Computed values

1. PdPtPb8 in C222: LDA D(E) averaged from about 0.4 eV below to about 0.4 eV above E_F 0.496 states/eV per atom
2. Sc3In2Ga3 in P-6m2, Cd substituting for In (site 2 of 2), 25% Cd: LDA D(E) averaged from about 0.4 eV below to about 0.4 eV above E_F 0.840 states/eV per atom
3. CrFe4(100) in #12, 5.7 Å slab: GGA-PBEsol surface formation energy 3.09 J m⁻²
4. Sb2S3 in #62: HSE06@PBE calculated minimum direct energy gap 1.709 eV [lab value: smallest direct gap 1.72 eV (single crystal, direct, optical absorption)]
5. In2AsSb in #156, neutral In vacancy (next to 1 As and 3 Sb), 36-atom supercell: GGA-PBE mean radial shift ⟨Δr⟩ of the defect's first neighbours (negative if inward) -0.477 Å, largest host-atom relaxation distance 0.523 Å
6. Ge3Si3N8 in #6: GGA-PBE calculated VBM–CBM gap 3.08 eV
7. PtPdF8(100) in #5, 10.1 Å slab: GGA-PBE mean distance to the closest neighbouring atom 1.922 Å, slab thickness between the outermost nuclei 9.797 Å, minimum interatomic distance 1.876 Å
8. HfNiSi4 in #12: GGA-PBEsol D(E) averaged from about 0.4 eV below to about 0.4 eV above E_F 0.316 states/eV per atom
9. D022 VNi3(100), 5.3 Å slab: MEAM (force field) surface formation energy 2.11 J m⁻²
10. Ga2AlSb3 in #119, neutral Al vacancy, 30-atom supercell at -1% (001) epitaxial strain: HSE06 (remark: doubtful: the k-mesh, or the interpolation on it, may be too coarse) total spin magnetic moment of the cell 2.991 μ_B, maximum local spin moment 0.181 μ_B
11. Ga2Al2P3As in R3m, neutral P interstitial, 32-atom cell: GGA-PBE calculated max. energy gap near E_F 0.339 eV, calculated occupied-unoccupied gap 0.000 eV
12. Ti5C2N3 in #139: PET-OMat-S (machine-learned potential) bulk modulus 250 GPa
13. CsCl-type TiFe, substitutional Co impurity at the Fe site, dopant: Co, 6.25%: GGA-PBEsol D(E) averaged from about 0.4 eV below to about 0.4 eV above E_F 0.464 states/eV per atom
14. CdZnS2 in #156, substitutional Se impurity at the S site (next to 1 Cd and 3 Zn), 1 out of 18: PET-OMAD-S (machine-learned potential) ΔE_sub 0.17 eV
15. Al3N2P in #44, neutral N vacancy, 30-atom supercell: GGA-PBE mean radial shift ⟨Δr⟩ of the defect's first neighbours (negative if inward) 0.015 Å, largest host-atom relaxation distance 0.197 Å
16. Mg2GeO4 in Fd-3m, neutral Mg vacancy, 28-atom cell, from the pure elements: MACE-MPA-0 (machine-learned potential) energy of formation 7.89 eV
17. Ti2C in #227, neutral C self-interstitial, in the carbon-rich limit, using a cell of 24 atoms: vdW-DF-C09 (remark: doubtful: it includes the strain energy of another functional's geometry) energy of formation -2.20 eV
18. Ru2RhNiAl4 in #166, neutral Rh antisite on the Ru site, 32-atom supercell: GGA-PBEsol D(E) averaged from about 0.4 eV below to about 0.4 eV above E_F 0.231 states/eV per atom
19. As in #64, atomically thin sheet, 5-layer stack: LDA D(E) averaged from about 0.2 eV below to about 0.2 eV above E_F 0.034 states/eV per atom
20. Ba2PCl in #166: GGA-PBE calculated VBM–CBM gap 1.01 eV
21. Os4Cd3Si3(100) in #12, 7.0 Å slab: r²SCAN mean distance to the closest neighbouring atom 2.515 Å, slab thickness between the outermost nuclei 5.574 Å, minimum interatomic distance 2.372 Å
22. NiCo2S4 in #141: GGA-PBE D(E) averaged from about 0.4 eV below to about 0.4 eV above E_F 0.535 states/eV per atom
23. Sr2HfTiO6 in #87: GGA-PBE formation energy from the elements -3.27 eV per atom
24. GaBAl2As2Sb2(010) in #8, 10.0 Å slab: r²SCAN electron affinity χ 4.38 eV
25. InGaAlP3 in #156, substitutional Sc impurity at the In site, 1 out of 4: GGA-PBEsol cell parameter a 3.934 Å, c-axis length 9.793 Å, mean distance between the dopant and its 4 nearest neighbours 2.501 Å, change in cell volume per atom -0.193 %
26. SrSe in #139, neutral H interstitial defect, 32-atom supercell at +3% (001) epitaxial strain: GGA-PBEsol total spin magnetic moment of the cell 1 μ_B, maximum local spin moment 0.133 μ_B
27. Ni5Al3 in Cmmm, under -2% of biaxial strain in the (001) plane ({110} on the underlying tetragonal axes): GGA-PBEsol D(E) averaged from about 0.4 eV below to about 0.4 eV above E_F 0.457 states/eV per atom
28. RhPtPb4 in #97: PET-OMat-S (machine-learned potential) mean atomic volume 23.7 Å3/atom
29. HfGe5N4O6 in Cm: MACE-MPA-0+D3(BJ) (machine-learned potential) Voigt–Reuss–Hill shear modulus 69.11 GPa, Hill-averaged Young's modulus 180.3 GPa, highest Gamma-point phonon wavenumber of the calculated cell 805.7 cm⁻¹, Hill-averaged Poisson ratio 0.305, aggregate compressional wave velocity V_P 6.257 km/s, transverse wave speed c_T in a polycrystalline solid 3.317 km/s
30. EuGe2-type CaSi2(11-20) in #164, 11.6 Å slab: GGA-PBE surface formation energy 0.78 J m⁻²
31. SnSi5C4Ge2 in #1, neutral Si self-interstitial, 24-atom supercell: r²SCAN+rVV10 D(E) averaged from about 0.4 eV below to about 0.4 eV above E_F 0.112 states/eV per atom
32. Sb2Se2Te in #160, atomically thin sheet, 2-layer stack: r²SCAN+D3(BJ) energy of cleavage 0.36 J m⁻²